First-principles data

Task: estimate the r2SCAN result for LuMoO4Cl (space group P-1) (remark: without LO-TO splitting).
Answer: highest phonon wavenumber at q = 0 (without LO–TO splitting) 968 cm^-1

Task: estimate the PBEsol result for fct CoPt (uniaxially strained by -2.4% along [110]) (remark: without LO-TO splitting).
Answer: highest phonon wavenumber at q = 0 (without LO–TO splitting) 227 cm^-1

Q: What does r2SCAN give for YAgS2 (space group P-3m1) (lattice fixed to that of YAgSe2) (remark: without LO-TO splitting)?
A: The highest phonon wavenumber at q = 0 (without LO–TO splitting) is 247 cm^-1.

Q: What does HSEsol give for SnGe2C (space group R3m) (remark: without LO-TO splitting)?
A: The highest phonon wavenumber at q = 0 (without LO–TO splitting) is 632 cm^-1.

Task: estimate the r2SCAN+D3(BJ) result for NOF (space group P212121) (remark: doubtful: it relaxed to a cell whose proportions differ from the given one's by over 8%; without LO-TO splitting).
Answer: highest phonon wavenumber at q = 0 (without LO–TO splitting) 2051 cm^-1

Q: What does PET-OMAD-S (machine-learned potential) give for YPt3B (space group P4mm) (remark: without LO-TO splitting)?
A: The highest phonon wavenumber at q = 0 (without LO–TO splitting) is 629 cm^-1.

Task: estimate the PBEsol result for Cr4N (space group Cmmm) (at 2.5 GPa) (remark: without LO-TO splitting).
Answer: highest phonon wavenumber at q = 0 (without LO–TO splitting) 668 cm^-1

Q: What does HSE06 give for Lu2NS (space group R3m) (remark: without LO-TO splitting)?
A: The highest phonon wavenumber at q = 0 (without LO–TO splitting) is 429 cm^-1.

Q: What does PBEsol give for Ta3Pd (space group Cmmm) (remark: without LO-TO splitting)?
A: The highest phonon wavenumber at q = 0 (without LO–TO splitting) is 186 cm^-1.

Q: What does PET-OMAD-S (machine-learned potential) give for Ba2CuSi (space group R3m) (remark: without LO-TO splitting)?
A: The highest phonon wavenumber at q = 0 (without LO–TO splitting) is 251 cm^-1.

Q: What does PBEsol give for MgHgS2 (space group R-3m) (remark: without LO-TO splitting)?
A: The highest phonon wavenumber at q = 0 (without LO–TO splitting) is 382 cm^-1.

Task: estimate the PET-OMAD-S (machine-learned potential) result for AlBN2 (space group Pmc21) (remark: without LO-TO splitting).
Answer: highest phonon wavenumber at q = 0 (without LO–TO splitting) 1005 cm^-1

Task: estimate the r2SCAN result for B5N3PAs (space group Imm2) (under an applied pressure of 2 GPa) (remark: without LO-TO splitting).
Answer: highest phonon wavenumber at q = 0 (without LO–TO splitting) 1045 cm^-1

Task: estimate the PET-OMat-S (machine-learned potential) result for Cd4HgS3Te2 (space group R3m) (+2.25% shear strain between [11-20] and [1-100]) (remark: without LO-TO splitting).
Answer: highest phonon wavenumber at q = 0 (without LO–TO splitting) 270 cm^-1

Q: What does r2SCAN give for Al5P3BiSb (space group R3m) (remark: without LO-TO splitting)?
A: The highest phonon wavenumber at q = 0 (without LO–TO splitting) is 443 cm^-1.

Q: What does PBEsol give for SrIrO6I (space group P312) (remark: without LO-TO splitting)?
A: The highest phonon wavenumber at q = 0 (without LO–TO splitting) is 665 cm^-1.